TiCl2* + H* → TiCl* + HCl* on Al-terminated Al3Ti(110) / RPBE//rev-vdW-DF2 (remark: this method puts whole depositions too far uphill) / reaction energy (each species adsorbed separately) 1.49 eV
porous OSG low-k dielectric (SiCOH) with Si:CH3 = 3:2 (represented by Si27C18O45H54), reaction Si-CH3 + H2 → Si-H + CH4 of one molecule with one Si-CH3 bond, single site chosen for a low-energy transition state: bond length 1.84 Å, Si under attack with 3 O and 1 C neighbors, departing C with 3 H and 1 Si neighbors and angles to the bond of 109°, 111° and 112° / r2SCAN+rVV10 (remark: barely checked against measurements; the glass is a bond-switching model; other bonds change too; probably about 0.2 eV too low, to judge by coupled cluster on molecules) / transition-state energy (relative to the free gas and the empty glass) 2.90 eV / activation barrier (from the molecule's lowest state beside the bond) 2.96 eV
transition state of the gas-phase ligand exchange RuCp2 + AlCl3 → RuCpCl + AlCpCl2, singlet pathway, elementary step 1 of 2 / ωB97X-D3(BJ) / magnitude of the imaginary frequency 142 cm-1 / total Hirshfeld charge on the first reactant's atoms 0.39 e
an extra Cs atom in fluorosilicate glass (SiOF) with 7% F, charge +1, Fermi level at mid-gap, mean over cells' lowest sites / PBEsol on r2SCAN geometries (remark: not checked against measurements; the glass is a bond-switching model) / solution energy (against bulk Cs) -2.56 eV / solution energy (against a free Cs atom) -3.34 eV
amorphous In-Ga-Zn oxide (In:Ga:Zn = 1:1:4), In atom (bonded to 5 O at 2.00 to 2.29 Å), defect-free, quenched sample 3 / r2SCAN with semicore states (remark: such values missed their lab check, which had only other elements; a learned potential made the glass) / quadrupole coupling C_Q of ¹¹⁵In -201 MHz
Pd2N in Pnnm / rev-vdW-DF2 (remark: not checked against measurements; counts from a falsely ferromagnetic state of an element; has imaginary modes) / harmonic enthalpy of formation at 298 K (from solid Pd and N2 gas at 1 bar) 0.568 eV/atom
AlFI* → AlI* + F* on Al/Co-terminated CoAl(110) / RPBE//rev-vdW-DF2 (remark: a bond is so stretched that an adsorbate may be little more than its pieces) / activation barrier from the adsorbed reactant 1.30 eV
SiBr4/hydroxylated m-HfO2(-111), OH density 2.3 nm⁻² terminal and 2.3 nm⁻² bridging, coverage 0.76 per nm², reacted: split into SiBr3 (on Hf and O) and Br (on Hf), 1 Br-Si bond opened / HSE06-D3//r2SCAN+rVV10 (remark: not checked against measurements; other products may be lower) / reactive adsorption energy from the gas (negative if exothermic) -3.16 eV